Computed values

gas-phase ligand-exchange reaction WCl6 + Al(CH3)3 → W(CH3)Cl5 + Al(CH3)2Cl / transition-state theory with Eckart tunneling on ωB97M-V//ωB97X-D3(BJ) (remark: not checked against measurements) / log10 rate constant (cm3 molecule-1 s-1, 100 °C, high-P limit) -23.9 / log10 rate constant (cm3 molecule-1 s-1, 200 °C, high-P limit) -22.0 / log10 rate constant (cm3 molecule-1 s-1, 300 °C, high-P limit) -20.7 / log10 rate constant (cm3 molecule-1 s-1, 400 °C, high-P limit) -19.8